Formula, Symmetry, System, Functional, Remark, Result
4H-SiC, P63mc, "vacancy of Si next to interstitial H, 4H polytype, charge -2, spin 1/2, on the quasi-cubic site of Si, about C1 symmetry, nucleus: Si with 4 C at 1.84 to 1.90 Å, 1.84 Å from the atom with the most spin", DD-PBE0 on HSE06 geometries, -, Voronoi spin population of the atom 0.015 electrons
gas-phase dissociative electron attachment e⁻ + Mn(allyl)2 → Mn(allyl)⁻ + allyl, -, -, B2GP-PLYP-D3(BJ)//ωB97X-D3(BJ), not checked against measurements; a ground state's spin is unsure; spin-contaminated, 0 K thermochemical threshold energy 1.40 eV
amorphous Ta2O5 with 4.7 OH per nm², -, "acetic acid adsorbed, 1.27 nm² cell, gas at 10 Pa", transition-state theory on HSE06-D3(BJ)//r2SCAN+rVV10, not checked against measurements; one patch of a glass that a learned potential made; the slab has a lower form, "log10 θ_mol,eq (fractional, non-reactive) at 250 °C -0.2"
A15 GaNb3, Pm-3n, r2SCAN lattice parameters and atomic positions, HSE06 + Boltzmann transport with a constant mean free path, not checked against measurements; the lattice has imaginary phonons at 295 K in one or more functionals, transverse orbital magnetoresistance Δρ/ρ at Bλ = 100 T nm (averaged over three axes) 3.1 %; transverse orbital magnetoresistance Δρ/ρ at Bλ = 1000 T nm (averaged over three axes) 65 %; orbital LMR at B × MFP = 100 T nm (mean of three axes) 1.1 %; orbital LMR at B × MFP = 1000 T nm (mean of three axes) 10 %
Σ13 [001](320) symmetric tilt boundary in CsCl-type RuAl, -, -, RPBE, not checked against measurements; may depend on the cell's size, excess energy of the grain boundary per unit area 1.378 J/m²
polar o-HfO2 with 3.12% of the cations replaced by Mg and 1.56% of the O sites left vacant as compensation, -, "(111) film, -3% biaxial strain, Hf31MgO63 SQS cell, single domain, axis 1 = long axis, axis 3 ∥ P (fluorite reference)", DFT (PBEsol), not checked against measurements, piezoelectric stress constant e33 -1.85 C m⁻²; piezoelectric stress constant e31 -0.97 C m⁻²; piezoelectric stress constant e32 -1.53 C m⁻²; piezoelectric stress constant e15 -0.12 C m⁻²; piezoelectric stress constant e24 0.75 C m⁻²
amorphous phase of Si2N2O, -, "reaction Si-N + HF → Si-F + H-N of one molecule with one Si-N bond, attack on Si bonded to 3 O and 1 N, at one 1.73 Å bond chosen for a low-energy TS, the leaving N linking 3 Si with angles of 116° and 123° to that bond", transition-state theory on r2SCAN+rVV10, not checked against measurements; a learned potential made the glass; other bonds change too; the highest of 2 saddles; the attacked bond doesn't fully break; no tunnelling or back reaction, pre-exponential factor including the ZPE term at 900 °C (log10 of the value in s⁻¹) 12.8
amorphous phase of Nb2O5, -, "one He atom, site of lowest insertion energy in one supercell, nearest atom of the unperturbed glass 2.95 Å from its center, tightest contact He–O 2.95 Å, thermal motion neglected", r2SCAN+rVV10, a learned potential made the glass, net Bader charge of the helium atom -0.01 e; greatest distance moved by any atom of the glass 0.01 Å; ΔE_strain of the amorphous host 0.00 eV
α-cristobalite SiO2(101) with 4.9 single silanols per nm², -, "etch step (*CH2)2(*O)SiF + HCl(g) → (*CH2)(*O)SiClF + *CH3 (HCl breaking the Si-C back bond; CH2 in place of two of the site's O neighbours), 1.63 nm² cell", r2SCAN+rVV10, not checked against measurements, "binding energy of the reactant on the surface before reaction (negative if bound) -0.51 eV; E(product) − E(separated reactants) -0.05 eV; lowest reaction energy found among the sites, separated reactants to product -0.29 eV"
amorphous phase of InGaZnO4 (270 K/ps quench), -, "O atom (bonded to 3 In and 1 Zn; to 4 In and 1 Zn without the defect; 3.03 Å from the defect) at an O vacancy holding one H (charge -1; as H on metal; the missing O was bonded to 1 In and 3 Zn; nearest metals In at 1.6 Å, In at 1.8 Å, Zn at 2.0 Å, Zn at 3.6 Å and In at 3.9 Å)", HSE06 on r2SCAN geometries, "such values missed their lab check; a learned potential made the glass; metals trap two of the electrons, and in HSE06 such forms are almost never as stable as charge +1; includes a lasting rearrangement of the glass", electric quadrupole coupling constant C_Q of the O-17 nucleus 4.18 MHz
the reaction Co(CO)3(NO)(g) + 6 SiH2Cl2(g) → CoSi2(s) + 4 SiHCl3(g) + 3 CO(g) + 4 H2(g) + NO(g), -, -, r2SCAN+rVV10//rev-vdW-DF2, "this method missed its lab check, putting depositions too far uphill", ΔE_rxn (electronic) 1.83 eV; ΔG at 200 °C with each gas at 1 bar -1.18 eV; ΔG at 300 °C with each gas at 1 bar -1.73 eV; ΔG at 400 °C with each gas at 1 bar -2.28 eV
monoclinic HfO2, -, "N–H defect pair (N_O–H_i), charge +1, spin 1/2, on the O site with 3 Hf at a mean 2.08 Å, about C1 symmetry, nucleus: O with 4 Hf at 2.16 to 2.30 Å and 1 H at 2.38 Å, 2.87 Å from the atom with the most spin", hybrid DFT (HSE06), this charge is never the stable one, local p-channel spin population (PAW-sphere projection) 0.017 electrons
m-O2Zr, -, "H–O defect pair (H_i–O_i), charge -1, C1 symmetry, local vibrational mode: the highest of 3, mainly a stretch of O-H", DFT (r2SCAN), -, proportion of the vibrational mode's kinetic energy localised on the hydrogen of the defect 0.94; proportion of the vibrational mode's kinetic energy localised on the oxygen of the defect 0.06
"single Pd adatom on a defect-free, free-standing h-BN monolayer", -, "adsorption site, 72-atom periodic sheet", HSE06+rVV10 on r2SCAN+rVV10 geometries, -, energy of the highest occupied state referenced to the atom-side vacuum level -5.28 eV; ε_LUMO relative to E_vac on the atom's side -2.15 eV
"H-passivated Al0.25Ga0.75N(0001), except at the reaction site", -, "reaction NH2* + H* → NH3(g) (recombinative desorption) at two neighbouring top atoms (Ga-NH2 and Ga-H), 75% H coverage of the top-layer atoms, lateral cell area 1.04 nm²", transition-state theory on r2SCAN+rVV10, this method missed its lab check on barriers; one random arrangement of the alloy; the products lie above the transition state; the surface rearranged as it relaxed, log10 k (k in s⁻¹) at 700 °C 5.8; log10 k (k in s⁻¹) at 900 °C 7.1; log10 k (k in s⁻¹) at 1100 °C 8.1
clean Ru(0001), -, "reaction Ru(tmm)(CO)3 → C7H5O3Ru* + H* (by C-H scission; Ru(tmm)(CO)3 = tricarbonyl(trimethylenemethane)ruthenium) at a full inhibitor layer of trimethoxy(propyl)silane (bound by Si(nPr)(OMe)3 → SiC6H15O3* + ½ H2; 1.9 per nm²), slab cell with a surface area of 1.57 nm²", r2SCAN+rVV10, "an unconfirmed saddle; the inhibitors move aside, over an unknown barrier", reacting C-H distance at the transition state 1.68 Å; reacting H-Ru distance at the transition state 1.63 Å; reacting C-Ru distance at the transition state 2.10 Å
"initially bare NiAl(110), after adsorbing 26.0 F per nm²", -, "reaction HF(g) → F(surface) + 1/2 H2(g), 0.92 nm² cell", RPBE//r2SCAN+rVV10, "r2SCAN+rVV10 missed its lab check; a rebuilt layer, which a real surface needn't reach", mean ΔE_rxn from zero up to this coverage -1.17 eV
zinc-blende SiGe, F-43m, "B on Si's site next to a vacancy of Si, an ordered alloy, charge 0, spin 1/2, about Cs symmetry, nucleus: Si with 4 Ge at 2.40 to 2.41 Å, 2.41 Å from the atom with the most spin, mean of 2 alike", r2SCAN on HSE06 geometries, the isotropic part lacks core polarization, Fermi-contact hyperfine coupling a for silicon-29 -14.2 MHz; b(²⁹Si) (A∥ = a + 2b) -4.38 MHz
gaseous Pt(CH3)2(cod), -, "cod: 1,5-cyclooctadiene", ωB97M-V//PBE0-D3(BJ), -, 2S+1 of the ground state 1
aqueous cleavage of the Si-Si bond of Si(SiH3)(CH3)(OH)-SiH3 (a cluster model of silicon with carbon) by HF, -, "microsolvated by 3 extra waters, 1 mol/L etchant, associative route", ωB97M-V/SMD//B3LYP-D4, this method missed its lab check, "relative electronic energy of the pre-reactive complex (separated reactants set to zero) -31.0 kJ mol⁻¹; TS1 electronic energy relative to infinitely separated reactants (Si-F bond forming, 2 H transfers) 16.4 kJ mol⁻¹; electronic energy of the intermediate adduct with respect to the isolated reactants 10.6 kJ mol⁻¹; electronic energy of the second transition state relative to the separated reactants (Si-Si breaks and 2 H transfers) 30.2 kJ/mol; E_elec(PC) rel. to isolated reactants -150.7 kJ mol⁻¹"
amorphous In-Zn-O with In:Zn = 1:3, -, "In atom (with a share of the trapped electrons; neighbours O at 2.13, 2.25, 2.25 and 2.27 Å; nearest metal Zn at 2.70 Å; 4.24 Å from the defect) at interstitial H (charge -1; as a hydroxyl; nearest metals Zn at 2.2 Å, Zn at 2.3 Å, In at 2.5 Å, In at 2.6 Å and In at 2.6 Å)", DFT (r2SCAN), "such values missed their lab check, which had only other elements; a learned potential made the glass; it may ionize in a larger cell; metals trap two of the electrons, and in HSE06 such forms are almost never as stable as charge +1; includes a lasting rearrangement of the glass; the sign means little, as η is near 1", ¹¹⁵In C_Q -246 MHz; η_Q 0.97
the reaction Zn(C2H5)* + H* → Zn* + C2H6* on Ni(111), -, -, rev-vdW-DF2, this method missed its lab check, E_a relative to separately adsorbed reactants 1.41 eV
reaction [MoO2(OH)2(H2O)] + C6H6O ⇌ [MoO2(C6H5O)(OH)(H2O)2] in aqueous solution, -, "ligand, in any protonation state: phenolate", LC-ωPBE-D3(BJ)/SMD//B3LYP-D4 with no outer waters, "not checked against measurements, and ωB97M-V/SMD's mean absolute error on binding constants is 8.1 log units", log10 equilibrium constant (25 °C) -3.0
amorphous indium gallium zinc oxide with an atomic ratio of In:Ga:Zn = 3:1:1, -, "In atom (bonded to 5 O; 3.58 Å from the defect) at an O vacancy holding one H (charge -1; as H on metal; the missing O was bonded to 3 In; nearest metals In at 1.8 Å, In at 1.9 Å, In at 2.1 Å, Ga at 3.5 Å and In at 3.7 Å)", LAK on r2SCAN geometries, "such values missed their lab check, which had only other elements; a learned potential made the glass; it may ionize in a larger cell; metals trap two of the electrons, and in HSE06 such forms are almost never as stable as charge +1", ¹¹⁵In C_Q 371 MHz